DFT results

Task: estimate the r²SCAN result for an extra Mn atom in organosilicate glass (SiCOH) with two methyl groups to three Si (charge +1, mean over cells' lowest sites) (remark: this method missed its lab check; the glass is a bond-switching model).
Answer: minimum interatomic distance to Mn 2.09 Å

Q: What does r²SCAN give for Mn_Al at the Al core of the 90° Shockley partial dislocation in AlAs (F-43m) (Burgers vector 1/6⟨112⟩, line along ⟨110⟩, glide plane (111), core structure: glide set, with the double-period reconstruction, one defect per 16.1 Å of line)?
A: The nearest-neighbour distance of Mn in the bulk, charge state -1 is 2.51 Å, the Löwdin atomic charge on Mn in the bulk (q = -1) is 1.09 e and the local magnetic moment of Mn in the bulk host, charge state -1 (Hirshfeld partitioning) is 4.40 μB.